Simulation summary

compound & symmetry & system & theory & density of states within about 0.2 eV of the Fermi energy [states/eV per atom] \\
\hline
Pd2TaP2 & P-3m1, No. 164 & constrained to the ZrPd2P2 lattice & hybrid DFT (HSE06) & 0.359 \\
Pd2SrSiP & I4mm, No. 107 & constrained to the SrPd2GeP lattice & r²SCAN+SOC & 0.424 \\